Computed values

Al2O3 (amorphous, bare surface), surface O atom (bonded to 2 Al, and to Zn of the adsorbate; 0.1 Å above the adsorbate-free surface's top heavy atom; one of 2 alike) beside reacted ZnEt2 (split into C2H5Zn (on O) and C2H5 (on Al)), coverage 0.90 × 10¹⁴ cm⁻² / r²SCAN+rVV10 (remark: one small patch, and a learned potential made the glass; other products may be lower) / length of the shortest oxygen–aluminum bond 1.78 Å / maximum O–Al bond length 1.82 Å / O–Zn bond length to the adsorbate 1.97 Å